Within DFT-r2SCAN, Mg7Ag2Ga (P3m1) is found to have a bulk elastic modulus of 48 GPa.

Within DFT-r2SCAN, AsHHf (P-6m2, #187) is found to have an absolute value of eQV_zz/h at the arsenic nucleus of 14.3 MHz, a highest pure quadrupole resonance frequency of arsenic of 7.13 MHz, a hydrogen electric field gradient (Vzz) of -0.64 ×10²¹ V/m², a H quadrupolar asymmetry parameter ηQ of 0.00, an absolute value of eQV_zz/h at the hydrogen nucleus of 0.044 MHz and a highest pure quadrupole resonance frequency of hydrogen of 0.033 MHz.